RbNaTeBr6 (space group P312); HSE12; calculated widest gap near the Fermi level: 3.703 eV; calculated gap between filled and empty levels: 3.703 eV
Sc$_3$SiSe (space group P2$_1$/m), (100) face, thickness t = 14.9 Å; DFT (PBEsol); surface energy: 1.0 J/m2
Pd$_4$Ge (space group Cmmm), (100) face, thickness t = 4.0 Å; rev-vdW-DF2; work function: 5.1 eV
Zr$_8$ZnCd$_3$O$_2$ (space group P1); HSE06 hybrid DFT; formation energy: -0.9 eV/atom
Cd4Hg3S5Se2 (space group Cm), I substituting for Se (next to 3 Cd and 1 Hg), 1 in 6; GAM; calculated gap between filled and empty levels: 0.000 eV
Rb$_2$PdBr$_4$Cl$_2$ (space group I4/mmm), (101) face, thickness t = 11.8 Å; sX-LDA; ionization potential: 7.0 eV
Pt$_4$S$_3$Te$_5$ (space group P3m1), Br at the Te position (site 2 of 5), sublattice concentration 1/20; HSE06+D3(BJ); substitution energy: 0.9 eV
Cs3Ag2Cl3Br2 (space group Fmmm), Te substituting for Cl (next to 6 Cs), 1 in 9; HSE06 hybrid DFT (remark: doubtful: the run may have ended in a false, metastable or unconverged electronic or spin state); calculated widest gap near the Fermi level: 1.976 eV; calculated gap between filled and empty levels: 0.000 eV
Pd$_7$Au (space group Fm$\bar{3}$m), Li at the Pd position (next to 2 Au and 10 Pd), sublattice concentration 1/28; rev-vdW-DF2; density of states within about 0.4 eV of the Fermi level: 1.438 states/eV per atom
Nb5Au2 (space group I4/mmm), neutral Nb-on-Au antisite, 35-atom cell; HSE06 hybrid DFT; density of states within about 0.4 eV of the Fermi level: 0.725 states/eV per atom
NbAu (space group P4/mmm); r2SCAN meta-GGA; formation energy: -0.1 eV/atom
ZrNi2Sn (space group P63/mmc), (10-10) surface, 11.0 Å film; GAM; calculated band gap: 0.0 eV [lab value: bulk ZrNi2Sn (Heusler, Fm-3m): band gap = 0 eV (a metal, no gap)]
Sc$_4$PtIn$_3$ (space group P4/mmm), (110) face, thickness t = 11.4 Å; HSE06 hybrid DFT (remark: doubtful: it includes the strain energy of another functional's geometry); surface energy: 1.0 J/m2
Ga$_4$Al$_3$In$_3$P$_4$Sb$_6$ (space group Cm); optPBE-vdW (remark: doubtful: it includes the strain energy of another functional's geometry); energy of mixing from Ga2Al3P2Sb3 and Ga2In3P2Sb3 in the R3m structure: -0.528 meV/atom
Ta8Ni (space group I4/mmm), (100) surface, 9.5 Å film; DFT (PBEsol); surface energy: 3.1 J/m2
InAl$_2$BAs$_4$ (space group R3m), (11$\bar{2}$0) face, thickness t = 5.9 Å; DFT-LDA (remark: doubtful: it includes the strain energy of another functional's geometry); surface energy: 0.6 J/m2